r2SCAN predicts that CuMo17N36 (R3m) has a computed bandgap of 0.00 eV.